First-principles data

- cubic Be1 Ir2 Si1 in Fm-3m, No. 225, (331)-oriented surface: r²SCAN surface energy 1.9 J/m²
- Cd2Si2As3P in C2: HSE06 calculated least direct gap 1.72 eV, calculated band gap with spin-orbit coupling 1.69 eV
- monoclinic Er2 Ga3 Rh1 in Cm, No. 8, (001)-oriented surface: r2SCAN+rVV10 surface energy 1.5 J/m²
- tetragonal O1 Sc1 Ti1 in P4/nmm, No. 129: r2SCAN+rVV10 largest atomic moment 0.58 μB, magnetisation 0.00 T, size of the spin polarisation at Fermi level 0.00 %, lead of parallel spins over the best other order -32 meV per magnetic atom
- Al2BiP in I-42d, Sn on Bi's site: the study of a defect (r2SCAN+rVV10, against HSE06's band edges) defect's formation energy in mid-gap, under the growth that favours it 0.53 eV
- CeNi2Si3 in I4/mmm: r²SCAN density 6.15 g/cm³, energy above competing phases 60 meV/atom, cohesive energy 5.22 eV/atom, states at Fermi level 0.45 per eV per atom
- orthorhombic Sc2 Se3 in Fddd, No. 70, Sr on the Sc site (SrSc): the study of a defect (r2SCAN, against HSE06's band edges) defect's formation energy in mid-gap, under the growth that favours it 1.01 eV, defect's formation energy in mid-gap on its cheapest site, under the growth that favours it 1.01 eV
- triclinic Cu8 In7 Mg16 Mo1 Se32 in P1, No. 1: r2SCAN+rVV10 largest atomic moment 1.93 μB, magnetisation 0.00 T, lead of parallel spins over the best other order -1 meV per magnetic atom
- Ba3Sc2O6 in I4/mmm: r²SCAN (remark: no self-trapped carrier was found) electron self-trapping energy 0.00 eV
- HgGa4As4Se in Cm: HSE06+D3 volume 23 Å³ per atom
- monoclinic Se2 Sn1 in P21/c, No. 14: HSE06 calculated band gap 1.7 eV [experiment: Se2 Sn1 (P-3m1): band gap 1.02 eV]
- monoclinic As3 Ga1 Na6 in P21/c, No. 14, (10-2)-oriented surface: r2SCAN+rVV10 surface energy 0.5 J/m²